crystal & symmetry & case & functional & calculated smallest direct gap [eV] \\
\hline
(001)-oriented BaTeO4 surface & P21/c & 13.5 Å thin film & HSE06 & 4.288 \\